Calculated properties

[hybrid DFT (HSE06)] Mg3Se2S in Cmc21: calculated E_gap = 3.85 eV